Simulation summary

compound & system & theory & remark & defect transition level (-1/-3) above E$_V$ of GaAs [eV] \\
\hline
an As vacancy near the interface of Al2O3 on As-terminated GaAs(001) & 6.5 Å into the GaAs from interface 1, the upper As-terminated (001) face of GaAs against Al2O3, at a site bonded to 4 Ga & r2SCAN & one site in one model; the defect moves or rebonds away from this site; not converged with the cell's size; the same calculation in HSE06 missed its lab check & 0.50 \\